* Sn interfacial diffusion along the coincidence boundary between Rh(111) and 3C-SiC(111) terminated by Si, 4:3 coincidence cell, rotation angle 30°, SiC strained by 0.7% and 0.7%: PBEsol (remark: the same calculation in r2SCAN missed its lab check; an idealized interface) E_a along [-101], with any defect formation energy included 3.28 eV, E_a along [1-21], with any defect formation energy included 3.28 eV, change in diffusion activation energy from bulk to boundary (direction of lowest activation energy) -0.48 eV, Q_gb − Q_v + E_seg (minimum over directions, E_seg < 0 for segregation) -0.59 eV